Simulation summary

1. rutile-type zirconium oxide: PBEsol energy of formation -3.48 eV per atom [observed: ZrO2 (monoclinic, P21/c): formation enthalpy -1100 kJ/mol (298 K)]